Simulation summary

1. S substituting for Si at the coincidence interface of tetragonal WSi2(110) with Si-terminated 3C-SiC(111), area per solute 0.71 nm², supercell with 4:9 surface cells, rotation angle 0.2°, in-plane strains in SiC of -1.7% and -2.5%: RPBE (remark: not checked against measurements; an idealized interface, with no sites tried inside the SiC) min E_seg vs. substitutional solute in bulk WSi2 (E_seg < 0: segregation favored) -2.38 eV
2. ZnGaInO4 (P2/m), O-site S (S_O), Ga and Zn ordered in rows, charge +3, spin 1/2, on the O site with 3 In and 1 Zn at a mean 2.12 Å, about C1 symmetry, nucleus: Zn with 3 O at 1.85 to 1.99 Å and 1 S at 2.37 Å, 2.37 Å from the atom with the most spin: DD-PBE0 on HSE06 geometries (remark: this charge is never the stable one) Voronoi atomic spin population ρ 0.035 electrons
3. e + TiF3Cl → F + TiF2Cl+ + 2e (dissociative ionization, gas phase): r²SCAN-D4//ωB97X-D3(BJ) (remark: not checked against measurements) thermodynamic threshold energy at 0 K 14.83 eV
4. non-crystalline In–Ga–Zn oxide with [In]:[Ga]:[Zn] = 3:1:2, Zn atom (neighbours O at 1.97, 2.02, 2.12 and 2.17 Å; H at 1.71 Å; nearest metal Ga at 2.74 Å; 1.71 Å from the defect) at interstitial H (charge -1; as H on metal; nearest metals Zn at 1.7 Å, Ga at 1.8 Å, In at 2.6 Å, Ga at 3.2 Å and Zn at 3.2 Å): LAK on r²SCAN geometries (remark: such values missed their lab check; a learned potential made the glass; usually not the lowest form at this charge) nuclear quadrupole coupling constant C_Q of ⁶⁷Zn -11.0 MHz, asymmetry parameter η of the electric field gradient tensor 0.53
5. elementary step RuHCl3* + * → RuCl3* + H* on Ru(0001): harmonic transition-state theory on optB88-vdW//rev-vdW-DF2 (remark: the same calculation in rev-vdW-DF2 missed its lab check on barriers) log10 of the forward rate coefficient in s⁻¹ at 200 °C 9.3, log10 of the forward rate coefficient in s⁻¹ at 300 °C 10.2, log10 of the forward rate coefficient in s⁻¹ at 400 °C 10.8, 300 °C reverse rate constant per site at unit coverages, log10(k/s⁻¹) 11.0
6. [Bi(H2O2)(OH)(H2O)4]²⁺ = [Bi(HO2)(OH)(H2O)3]⁺ + H2O + H⁺ (aqueous), ligand, in any protonation state: peroxide: ωB97M-V/C-PCM//B3LYP-D4 with no outer waters and a literature proton hydration energy (remark: the same calculation in ωB97M-V/SMD missed its lab check) acid dissociation exponent at 25 °C -8.9
7. O vacancy in the vicinity of the a-SiO2/a-Al2O3 interface, layer: amorphous SiO2, distance from interface 2: 5.9 Å, bonded atoms: 2 Si: DFT-HSE06 (remark: one site in one model) total spin magnetization in charge state 0 0.00 μ_B, closest Si–Si distance across the vacancy at charge 0 2.42 Å
8. CH4 on the bare Cu2O(111) surface, molecular adsorption, coverage 0.81 nm⁻²: r²SCAN+rVV10 (remark: distant slab atoms move, so it may depend on the cell's size; the surface is metastable, as it has a lower form) adsorption energy (negative if bound) -0.33 eV
9. amorphous SiO2 with 4.1 OH per nm², reaction aniline → NHPh* + H* (by N-H scission, opening one of the surface's Si-O bonds), 1.45 nm² cell, gas at 10 Pa: transition-state theory on optB88-vdW//r²SCAN+rVV10 (remark: r2SCAN+rVV10 missed its lab check on sticking probabilities; one patch of a glass that a learned potential made; the product can fall back, so it assumes a further step that takes 1 s; the slab has a lower form; with estimated vibrations) log10 of the net rate per site in s⁻¹ at 150 °C, ignoring competing reactions -9.8, log10 of the net rate per site in s⁻¹ at 250 °C, ignoring competing reactions -9.5, log10 of the net rate per site in s⁻¹ at 350 °C, ignoring competing reactions -10.3, log10 of the net rate per site in s⁻¹ at 450 °C, ignoring competing reactions -10.9
10. the reaction Mo(N(CH3)2)2* + H* → Mo(N(CH3)2)* + HN(CH3)2* on Si-terminated hexagonal MoSi2(10-11): r²SCAN+rVV10//rev-vdW-DF2 (remark: the same calculation in rev-vdW-DF2 missed its lab check; a lower path, on which other bonds change too, may exist) barrier height from the separately adsorbed reactants 1.76 eV
11. non-crystalline In–Ga–Zn oxide with [In]:[Ga]:[Zn] = 1:1:2, Zn atom (bonded to 3 O; to 4 O without the defect; 2.57 Å from the defect) at an O vacancy holding one H (charge -1; as H on metal; the missing O was bonded to 2 In and 2 Zn; nearest metals In at 1.7 Å, Zn at 1.9 Å, Zn at 2.0 Å, Zn at 2.6 Å and Zn at 3.3 Å): DFT-r2SCAN (remark: not checked against measurements; a learned potential made the glass; it may ionize in a larger cell; metals trap two of the electrons, and in HSE06 such forms are almost never as stable as charge +1; includes a lasting rearrangement of the glass; without the cell's charged background, about 0.2 eV higher per unit of positive charge; with the core hole its sign may differ) initial-state Zn 1s core-level shift (CLS) from the mean Zn binding energy in the defect-free film 0.67 eV, change in the atom's initial-state Zn 1s binding energy on introducing the defect 1.00 eV
12. fluorine substituting for oxygen in amorphous indium gallium zinc oxide (In:Ga:Zn = 3:2:1), 3-fold O site, pre-defect distances 1.86/1.95 Å to Ga and 2.15 Å to In: DD-PBE0 (remark: a learned potential made the glass; not checked against measurements; one site in one model; includes a lasting rearrangement of the glass) reaction energy ΔE for V_O (charge 0) + ½F2 → filled site (charge +1) with EF at the conduction band minimum (negative if favourable) -4.82 eV, reaction energy ΔE for V_O (charge +2) + ½F2 → filled site (charge +1) with EF at the conduction band minimum (negative if favourable) -4.87 eV
13. the aqueous conversion of [La(SO4)(H2O)7]⁺ (capped square antiprismatic, singlet, ligand bound by 2 sulfuryl O) to [La(SO4)(H2O)8]⁺ (capped square antiprismatic, singlet, ligand bound by 1 sulfuryl O), balanced by liquid water; ligand, in any protonation state: sulfate: LC-ωPBE-D3(BJ)/SMD//B3LYP-D4 with no outer waters (remark: not checked against measurements) standard Gibbs energy change at 25 °C 18.2 kJ mol⁻¹
14. Ag (Fm-3m), substrate-free layer, 3.08 nm thick, parallel to the (111) plane, 13 monolayers: PBEsol on rescaled r²SCAN geometries g(EF), electronic density of states per atom at the Fermi level 0.276 states/(eV atom)
15. clean α-Al2O3(0001) surface, ordered monolayer of the amine C10H6F17N (R-NH2 → RNH2*, R = 1H,1H,2H,2H-perfluorodecyl): rev-vdW-DF2 (remark: not checked against measurements; a small difference, which magnifies errors) reaction energy ΔEr per molecule inserted into the monolayer (from 2.04 to 2.56 molecules/nm², negative if downhill) -1.7 eV, reaction energy ΔEr per molecule inserted into the monolayer (from 2.56 to 3.41 molecules/nm², negative if downhill) -1.9 eV
16. nitrogen substituting for oxygen in amorphous indium gallium zinc oxide (In:Ga:Zn = 1:2:1), EF at the CBM, chemical potentials referenced to ½N2 and ½O2: DFT-HSE06 (remark: a learned potential made the glass; not checked against measurements, and a related check on crystals missed) site-to-site variation (standard deviation) of ΔHf for the defect with charge +1 0.56 eV, site-to-site variation (standard deviation) of ΔHf for the defect with charge -1 0.31 eV
17. the gas-phase dissociative ionization e⁻ + FNO2 → FNO + O⁺ + 2 e⁻: ωB97M-V//ωB97X-D3(BJ) (remark: not checked against measurements; unsure, as CCSD(T) disagrees) thermodynamic threshold energy at 0 K 16.65 eV
18. isolated neutral Rh–Cd atom pair, unrestricted formalism, lowest electronic state obtained: scalar-relativistic r²SCAN ⟨S^2⟩ at 0.8 Å separation 0.76, ⟨S^2⟩ at 0.9 Å separation 0.76, ⟨S^2⟩ at 1 Å separation 1.40, ⟨S^2⟩ at 1.1 Å separation 1.85, ⟨S^2⟩ at 1.2 Å separation 1.09, ⟨S^2⟩ at 1.3 Å separation 0.79
19. gas-phase dissociation Ir(MeCp)(C2H4) → Ir(MeCp) + C2H4: PBE0-D3(BJ)//ωB97X-D3(BJ) (remark: not checked against measurements) BDE(0 K) 3.12 eV
20. wurtzite GaN (P6_3mc), Ti at an interstitial site (Ti_i), lowest formation energy configuration for each q: DD-r²SCAN (remark: not checked against measurements) lowest of the three principal elastic dipole components, charge +3, Fermi level pinned to the VBM (positive = lattice dilation) 14.0 eV, middle principal elastic dipole moment at charge +3, Fermi level at VBM (sign convention: positive expands the crystal) 24.5 eV, P1 in the +3 charge state for EF = Ev (elastic dipole principal values ordered P1 ≥ P2 ≥ P3, positive for dilatation of the crystal) 24.6 eV
21. zincblende GaP (F-43m), Ga-site Al (Al_Ga), with 1 × 10²⁰ cm⁻³ of charge-neutral defects: HSE06 (partly with r²SCAN force constants) + T-matrix and Boltzmann transport (remark: the same calculation in r2SCAN missed its lab check) mode-averaged phonon-defect scattering rate at ν = 0.5 THz 0.0034 ns⁻¹, mode-averaged phonon-defect scattering rate at ν = 1 THz 0.056 ns⁻¹, mode-averaged phonon-defect scattering rate at ν = 1.5 THz 0.31 ns⁻¹, mode-averaged phonon-defect scattering rate at ν = 2 THz 1.2 ns⁻¹, mode-averaged phonon-defect scattering rate at ν = 3 THz 12 ns⁻¹
22. isolated neutral K–Ni atom pair, lowest state found, classical two-body scattering using the repulsive portion of V(R), COM collision energy: scalar-relativistic MP2 (remark: not checked against measurements; less sure, as one determinant describes the pair poorly; far from CCSD(T), as second order isn't enough) σm at 100 eV 3.00 Å², σm at 300 eV 1.82 Å², σm at 1000 eV 0.988 Å², σm at 3000 eV 0.481 Å²
23. Ruddlesden-Popper phase Ca3Hf2O7, (001) film at -2% biaxial strain, space group Cmc21: r²SCAN+rVV10 (remark: not checked against measurements) O weight at the valence band maximum (VBM) 0.93, Hf weight at the valence band maximum (VBM) 0.05, Hf contribution to the conduction band minimum 0.70, Ca contribution to the conduction band minimum 0.22, O contribution to the conduction band minimum 0.08
24. isolated slab of 6 cation layers cleaved from bulk rutile SnO2 (P42/mnm) along the (101) plane, HF uptake: 1 per 27 Å² per face: one-shot HSE06 on r²SCAN+rVV10 orbitals and geometries (remark: not checked against measurements) surface energy per unit area (mean of both faces, relative to the crystal and free HF at 0 K) 0.4 J/m^2, E_rel (refs. bulk P42/mnm rutile and free HF, 0 K) 125.7 meV per cation, energy of adsorption on the initially bare film, per HF (negative when energetically favoured) -2.029 eV